{"compound": "FeTa2S6", "space_group": "C2/m", "system": "sheet, 1 layer", "method": "rVV10", "net moment [μB/atom]": 0.2}
{"compound": "tetragonal intermetallic YUBi2", "space_group": "P4/mmm, tetragonal", "method": "PBEsol+SOC", "net moment [μB/atom]": 0.6}
{"compound": "MnNi5", "system": "(10-10) film, about 7 Å thick ({11-20} on the underlying hexagonal axes)", "method": "BLYP", "net moment [μB/atom]": 1.1}
{"compound": "scheelite-type VTmO4", "method": "TM", "net moment [μB/atom]": 0.3}
{"compound": "trigonal Sr3Mn2NiO9 (strontium manganese nickel oxide)", "space_group": "P-3m1, trigonal", "method": "vdW-DF2", "net moment [μB/atom]": 0.4}
{"compound": "orthorhombic intermetallic CrCo2", "space_group": "Cmcm, orthorhombic", "system": "(001) face, 3.9 Å film", "method": "PBEsol", "remark": "doubtful", "net moment [μB/atom]": 0.2}
{"compound": "tetragonal intermetallic TiPd3Zn2", "space_group": "P4/mmm, tetragonal", "method": "PBEsol", "net moment [μB/atom]": 0.0}
{"compound": "rutile CrO2", "space_group": "P42/mnm", "system": "(100) surface, 6.6 Å film", "method": "PBEsol", "net moment [μB/atom]": 0.7}